SrBi₂HfO₆ (space group R3) / GGA-PBEsol / Voigt–Reuss–Hill shear modulus: 18.23 GPa / VRH-averaged elastic modulus E: 51.27 GPa / elastic stiffness coefficient c11: 149.0 GPa / elastic stiffness coefficient c12: 124.2 GPa / elastic stiffness coefficient c13: 56.35 GPa
Ba₃Ca₄O₇ (space group Immm) / HSE / theoretical bandgap energy: 3.8 eV
BaAuSi₃ (space group I4mm) / mBEEF / formation energy: -0.4 eV per atom
AgIn3As2S2 (space group P-4m2), at 1.5 GPa / MACE-MPA-0 (machine-learned potential) / V/N: 27 Å³/atom